Simulation summary

1. orthorhombic YMgNi in Pmma: r2SCAN average Bader volume of Y 17.9 Å³, average Bader volume of Mg 11.1 Å³, average Bader volume of Ni 32.2 Å³
2. orthorhombic Ca$_{3}$Ni$_{3}$Ge in Cmcm: r2SCAN average Bader volume of Ca 14.8 Å³, average Bader volume of Ni 22.6 Å³, average Bader volume of Ge 25.3 Å³
3. orthorhombic Ce$_{2}$Te$_{5}$ in Cmcm: r²SCAN+rVV10 average Bader volume of Ce 21.5 Å³, average Bader volume of Te 35.2 Å³
4. rhombohedral Mg$_{2}$Pd$_{2}$In in R$\bar{3}$m: r2SCAN average Bader volume of Mg 6.2 Å³, average Bader volume of Pd 26.2 Å³, average Bader volume of In 21.8 Å³